| Crystal | Functional | Remark | Thermodynamic threshold (T = 0 K) [eV] |
|---|---|---|---|
| gas-phase negative ion formation via e⁻ + ZrOBr → ZrBr + O⁻ | CCSD(T)//ωB97X-D3(BJ) | not checked against measurements; some of this molecule's thresholds have a large triples correction; a ground state's spin is unsure | 6.69 |